Calculated properties

r2SCAN-D4/SMD//B3LYP-D4 with no outer waters gives the formation of [Zn(C3H4N2)2(H2O)4]²⁺ from [Zn(C3H4N2)(H2O)5]²⁺ and C3H4N2 in aqueous solution with release of H2O (ligand, in any protonation state: pyrazole) (remark: the same calculation in ωB97M-V/SMD missed its lab check; the method's mean absolute error on like measurements is 8.8 log units) a log10 of the binding constant at 25 °C of 1.3.
ωB97M-V/C-PCM//B3LYP-D4 with no outer waters predicts that the reaction [Cr(H2O)6]³⁺ + SO4²⁻ ⇌ [Cr(SO4)(H2O)5]⁺ + H2O in aqueous solution (ligand, in any protonation state: sulfate) (remark: the same calculation in ωB97M-V/SMD missed its lab check) has a log10 of the binding constant at 25 °C of 30.6.
PBE0-D3(BJ)/SMD//B3LYP-D4 with 12 explicit outer waters predicts that the solution-phase binding step Cl⁻ + [PtCl5(H2O)]⁻ ⇄ [PtCl6]²⁻ + H2O (solvent: water) (remark: the same calculation in ωB97M-V/SMD missed its lab check; the method's mean absolute error on like measurements is 2.2 log units) has a log10 of the binding constant at 25 °C of -0.7.
LC-ωPBE-D3(BJ)/SMD//B3LYP-D4 with no outer waters gives the aqueous-phase ligand substitution [Zn(H2O)6]²⁺ + C2O4²⁻ → [Zn(C2O4)(H2O)4] + 2 H2O (ligand, in any protonation state: oxalate) (remark: the same calculation in ωB97M-V/SMD missed its lab check; the method's mean absolute error on like measurements is 8.8 log units) a log10 of the binding constant at 25 °C of 13.7.